Calculated properties

r2SCAN run on amorphous Hf0.5La0.39Si0.11O1.47N0.22 (remark: a learned potential made the glass) finished: static dielectric constant = 19.4
r2SCAN run on amorphous Ge15Se27S58 (at.%) (remark: a learned potential made the glass) finished: static dielectric constant = 5.86
r2SCAN run on amorphous Sn37Zn30In19Mg14 oxide (remark: a learned potential made the glass) finished: static dielectric constant = 15.2
r2SCAN run on amorphous Ge28Se72 (at.%) (remark: a learned potential made the glass) finished: static dielectric constant = 8.10
r2SCAN run on amorphous (B2O3)0.493(BaO)0.507 (remark: a learned potential made the glass) finished: static dielectric constant = 8.35
r2SCAN run on amorphous Zr30Hf28Si22Ti20 oxide (remark: a learned potential made the glass) finished: static dielectric constant = 18.1
r2SCAN run on amorphous (In2O3)0.37(SnO2)0.425(ZrO2)0.205 (remark: a learned potential made the glass) finished: static dielectric constant = 17.1
r2SCAN run on amorphous Ta2O5–Y2O3 (78 mol% Ta2O5, 22 mol% Y2O3) (remark: a learned potential made the glass) finished: static dielectric constant = 20.2
r2SCAN run on amorphous SnO2–Ga2O3–In2O3 (64.9 mol% SnO2, 21.6 mol% Ga2O3, 13.5 mol% In2O3) (remark: a learned potential made the glass) finished: static dielectric constant = 13.6
r2SCAN run on amorphous Ga2O3–SnO2–In2O3–WO3 (69.6 mol% Ga2O3, 17.4 mol% SnO2, 4.3 mol% In2O3, 8.7 mol% WO3) (remark: a learned potential made the glass) finished: static dielectric constant = 11.9
r2SCAN run on amorphous Hf82La18 oxynitride with 11% N (remark: a learned potential made the glass) finished: static dielectric constant = 22.6
r2SCAN run on amorphous Si63Y25Al12 oxynitride with 23% N (remark: a learned potential made the glass) finished: static dielectric constant = 9.21
r2SCAN run on amorphous (SiO2)0.844(Al2O3)0.121(P2O5)0.035 (remark: a learned potential made the glass) finished: static dielectric constant = 4.35
r2SCAN run on amorphous Ge29As40Te31 (at.%) (remark: a learned potential made the glass) finished: static dielectric constant = 20.6
r2SCAN run on amorphous Ge24Se46S30 (at.%) (remark: a learned potential made the glass) finished: static dielectric constant = 6.77
r2SCAN run on amorphous Ge55Ba45 oxide (remark: a learned potential made the glass) finished: static dielectric constant = 11.3
r2SCAN run on amorphous In2O3-Ga2O3 (molar ratio 63:37) (remark: a learned potential made the glass) finished: static dielectric constant = 15.0
r2SCAN run on amorphous Zn59In17Sn12W12 oxide (remark: a learned potential made the glass) finished: static dielectric constant = 15.4
r2SCAN run on amorphous Y2O3–Al2O3 (81 mol% Y2O3, 19 mol% Al2O3) (remark: a learned potential made the glass) finished: static dielectric constant = 16.5
r2SCAN run on amorphous Sb28Ge27Se39Te6 (remark: a learned potential made the glass) finished: static dielectric constant = 29.0
r2SCAN run on amorphous (SnO2)0.793(Ga2O3)0.087(ZnO)0.12 (remark: a learned potential made the glass) finished: static dielectric constant = 15.5
r2SCAN run on amorphous (Ta2O5)0.57(La2O3)0.43 (remark: a learned potential made the glass) finished: static dielectric constant = 20.3
r2SCAN run on amorphous Ga8Ge28Se64 (at.%) (remark: a learned potential made the glass) finished: static dielectric constant = 9.48
r2SCAN run on amorphous (SiO2)0.73(SrO)0.27 (remark: a learned potential made the glass) finished: static dielectric constant = 6.74
r2SCAN run on amorphous Ge16Te38Se28S18 (remark: a learned potential made the glass) finished: static dielectric constant = 15.4
r2SCAN run on amorphous In2O3–ZnO (34.2 mol% In2O3, 65.8 mol% ZnO) (remark: a learned potential made the glass) finished: static dielectric constant = 14.2
r2SCAN run on amorphous (In2O3)0.387(Al2O3)0.226(MgO)0.194(SnO2)0.194 (remark: a learned potential made the glass) finished: static dielectric constant = 12.9
r2SCAN run on amorphous Zr0.64Lu0.18Y0.11Al0.07O1.07N0.5 (remark: a learned potential made the glass) finished: static dielectric constant = 23.5
r2SCAN run on amorphous As27Ge19Te40Se14 (remark: a learned potential made the glass) finished: static dielectric constant = 19.3
r2SCAN run on amorphous Hf52Zr33Y15 oxide (remark: a learned potential made the glass) finished: static dielectric constant = 19.6
r2SCAN run on amorphous Si82H18 (2.319 g/cc) (remark: a learned potential made the glass) finished: static dielectric constant = 14.8
r2SCAN run on amorphous (Ta2O5)0.562(SiO2)0.438 (remark: a learned potential made the glass) finished: static dielectric constant = 12.4